First-principles data

monoclinic Rb3As2 (C2/c, monoclinic), (110) surface, 18.9 Å film / r²SCAN / work function: 1.86 eV
HfWPd2Si2 (Pmn21) / SCAN+rVV10 / formation energy per atom: -0.62 eV atom⁻¹
orthorhombic IrNi5Zn6 (Cmmm, orthorhombic), (010) surface, 6.1 Å film / r²SCAN / DOS near E_F (about ±0.2 eV): 0.532 states/eV per atom
tetragonal Ca2AgIn8 (P4/mmm, tetragonal), neutral V_{In} defect (site 2 of 3), 33-atom cell / GGA-PBEsol / DOS near E_F (about ±0.4 eV): 0.432 states/eV per atom
trigonal Zn6Se5Te (P31m, trigonal) / PET-OMAD-S (machine-learned potential) (remark: without LO-TO splitting) / ω_max(Γ): 224 1/cm
orthorhombic AgHgSBr (Pmma, orthorhombic), Te_{S} defect, 1 in 8 / optB88-vdW / calculated maximum gap around the Fermi energy: 1.082 eV / calculated HOMO-LUMO gap: 1.082 eV
W3Mo2 (R-3m), (0001) surface, 13.6 Å film / EAM (force field) / surface energy γ: 3.33 J m-2
orthorhombic Fe2Pd3Pt3 (Fmmm, orthorhombic) / PBEsol+DMFT (remark: not the ground state) / largest long-lived d-shell local moment in the paramagnetic state: 2.916 μ_B / largest instantaneous d-shell magnetic moment: 3.050 μ_B
BaAg3Sb2 (C2/m), (110) surface, 8.8 Å film / HISS / work function: 3.58 eV
monoclinic Hf2ZrSe6 (C2/m, monoclinic), freestanding sheet, 2 layers / DFT-LDA / electron affinity: 5.41 eV
HfVGa, (100) film, about 9 Å thick (on the ordered crystal's own axes), with Al for the outermost Ga / HSE12s / DOS near E_F (about ±0.2 eV): 0.675 states/eV per atom
tetragonal YHf4Co5 (P4/mmm, tetragonal), (101) surface, 9.2 Å film / HSE / DOS near E_F (about ±0.2 eV): 0.323 states/eV per atom / degree of spin polarisation around E_F: 31.04 % / highest spin moment of any atom: 1.694 μ_B
LaZnPS (R-3m), (11-20) surface, 6.5 Å film / r2SCAN+SOC (remark: doubtful: it includes the strain energy of another functional's geometry) / surface energy γ: 0.57 J m-2
BaPbI, freestanding sheet / GGA-PBEsol / valence band maximum below the vacuum level: 4.52 eV
tetragonal Mg2Y3Ag (P4/mmm, tetragonal), (110) surface, 5.2 Å film / HSE (remark: doubtful) / DOS near E_F (about ±0.2 eV): 1.044 states/eV per atom
hexagonal Pd6Sb2P (P-62m, hexagonal) / PET-MAD-S 1.6 (machine-learned potential) / lowest zone-center optical phonon frequency (negative if imaginary): 71.67 1/cm